First-principles data

When thermal ALD of Ru on Ru(0001) from Ru(CH3)Cp(CO)2, then CH3CH2OH (doses: 10 Pa for 2 s then 100 Pa for 10 s, with 5 s purges) is calculated with a mean-field microkinetic model on rev-vdW-DF2 (worse than guessing on published processes) (remark: this model missed its lab check; the model has no sink for the precursor's carbon, so any that stays limits growth; no growth of Ru, with solid C favoured; that may be false, as this functional puts deposition too far uphill), the net GPC (Ru, 100 °C) is 0.00 atoms/nm², the net GPC (Ru, 200 °C) is 0.00 atoms/nm², the net GPC (Ru, 300 °C) is 0.00 atoms/nm² and the net GPC (Ru, 400 °C) is 0.00 atoms/nm².
We ran a mean-field microkinetic model on RPBE//rev-vdW-DF2 (worse than guessing on published processes) on thermally driven ALD of RuSi (pulse order: Ru3(CO)12, SiH3Cl) on the CsCl-type RuSi(110) surface terminated by ruthenium and silicon (doses: 10 Pa for 2 s then 100 Pa for 10 s, with 5 s purges) (remark: this model missed its lab check; growth from the precursor alone may be false; the model has no sink for the precursor's carbon, so any that stays limits growth; saturation is unsure, as dense layers rebuild the surface; unlimited, CVD-like growth from an endless supply of gas, off the film's composition, with solid C favoured) and found that its net GPC (Ru, 100 °C) is 12 atoms/nm² and its net GPC (Si, 100 °C) is 0.00 atoms/nm².